r2SCAN+rVV10 run on pristine RuAl (110) facet, surface Ru atom (bonded to 6 Al and 4 Ru, and to Cl of the adsorbate; 0.1 Å above the adsorbate-free surface's top heavy atom) beside reacted HCl (split into Cl (on Al and Ru) and H (on Ru)), surface coverage 1.00 nm⁻² (remark: other products may be lower) finished: shortest bond length Ru-Al = 2.53 Å, longest bond length Ru-Al = 2.67 Å, shortest bond length Ru-Ru = 2.90 Å, longest bond length Ru-Ru = 3.03 Å, bond length Ru-Cl (to the adsorbate) = 2.48 Å